Computed values

Task: estimate the r2SCAN result for a (11-20) film of SrPtAs (about 11 Å thick (on the ordered crystal's own axes), with Ba for the outermost Sr).
Answer: electronic density of states near the Fermi level (within about 0.2 eV) 0.423 states/eV per atom

Task: estimate the SevenNet-0 (machine-learned potential) result for bromine replacing tellurium (BrTe) (site 2 of 2) in Pt₃SSe₃Te₂ (Cm, No. 8) (1/12 substitution) (remark: doubtful: it includes the strain energy of another functional's geometry).
Answer: ΔE_sub 0.08 eV

Q: What does PBEsol give for a neutral Na vacancy (site 2 of 3) in Na3VBr6 (C2) (30-atom cell)?
A: The electronic density of states near the Fermi level (within about 0.4 eV) is 0.413 states/eV per atom, the near-E_F spin polarization is 99.99 %, the net magnetic moment of the simulation cell (spin only) is 5 μB and the largest on-site spin moment is 1.616 μB.

Q: What does LDA give for YHf₄Ru₅(110) (P4/mmm, No. 123) (6.9 Å thick film) (remark: doubtful: it includes the strain energy of another functional's geometry)?
A: The surface formation energy is 2.71 J/m2.